Simulation summary

Q: What does r2SCAN on r2SCAN+rVV10 geometries give for a C atom (bonded to 3 H and N; one of 8 alike) of intact adsorbed Sn(NMe2)4 on Ir(111), with a quarter layer of O in fcc hollows (2×2) (coverage 0.98 per nm²) (remark: partly dissociated, with a bond stretched by over 18%)?
A: The Bader charge of C (ground state) is 0.30 e, the Bader charge of C (with the core hole, counting its charge) is -0.82 e, the adsorbate's gain of Bader electrons with the core hole (which overstates the charge transfer) is 0.57 and the range of the initial-state C 1s shifts over the like atoms (highest less lowest) is 0.23 eV.

Q: What does r2SCAN on r2SCAN+rVV10 geometries give for a C atom (in C4H8O; bonded to 2 H and 2 C; one of 2 alike) of reacted butanal (inserted into a surface Si-O bond) on dried amorphous SiO2, with strained, exposed Si and 1.4 free OH per nm² (coverage 0.69 per nm²) (remark: one small patch, and a learned potential made the glass; the surface is metastable, as it has a lower form; other products may be lower)?
A: The Bader charge of C (ground state) is 0.03 e, the Bader charge of C (with the core hole, counting its charge) is -1.06 e, the adsorbate's gain of Bader electrons with the core hole (which overstates the charge transfer) is 0.09 and the range of the initial-state C 1s shifts over the like atoms (highest less lowest) is 0.11 eV.